Computed values

transition-state theory on HSE06-D3(BJ)//r2SCAN+rVV10 run on amorphous SiO2 with 4.1×10¹⁴ OH/cm², dichlorobis(cyclopentadienyl)hafnium adsorbed on a full inhibitor layer of bis(dimethylamino)dimethylsilane (bound by SiMe2(NMe2)2 + H* → SiC4H12N* + C2H7N; 2.1 per nm²), 1.45 nm² supercell (remark: not checked against measurements; one patch of a glass that a learned potential made; the slab has a lower form; with estimated vibrations) finished: Arrhenius E_des for intact molecular desorption at 250 °C = 0.84 eV, log10 of the molecular desorption rate constant in s⁻¹ at 150 °C = 7.6, log10 of the molecular desorption rate constant in s⁻¹ at 250 °C = 9.5, log10 of the molecular desorption rate constant in s⁻¹ at 350 °C = 10.8
transition-state theory on HSE06-D3(BJ)//r2SCAN+rVV10 run on NH2/NH-terminated amorphous Si3N4 (4.3 NH2/nm², 4.3 NH/nm²), (1-ethyl-1,4-cyclohexadiene)(ethylbenzene)ruthenium adsorbed on a full inhibitor layer of acetylacetone (enol) (bound by Hacac + NH2* → C5H7O2* + NH3; 3.4 per nm²), 1.16 nm² supercell (remark: not checked against measurements; crowded by its periodic images; one patch of a glass that a learned potential made; the slab has a lower form; with estimated vibrations) finished: Arrhenius E_des for intact molecular desorption at 250 °C = 0.82 eV, log10 of the molecular desorption rate constant in s⁻¹ at 150 °C = 9.3, log10 of the molecular desorption rate constant in s⁻¹ at 250 °C = 11.2, log10 of the molecular desorption rate constant in s⁻¹ at 350 °C = 12.5